First-principles data

DFT (r2SCAN) predicts that a regular As-As bond with 2 added F atoms near the Al$_{2}$O$_{3}$/As-terminated In$_{0.5}$Ga$_{0.5}$As(001) interface (in In$_{0.5}$Ga$_{0.5}$As, 1.2 Å from the lower As-terminated In$_{0.5}$Ga$_{0.5}$As(001)/Al$_{2}$O$_{3}$ interface (no. 2)) (remark: one site in one model; shallow levels aren't counted; the passivant doesn't stay bonded at the defect; includes a wider rearrangement of the stack) has a stable charge with the Fermi level at the VBM of In0.5Ga0.5As of -1 e and a stable charge with the Fermi level at the CBM of In0.5Ga0.5As of -2 e.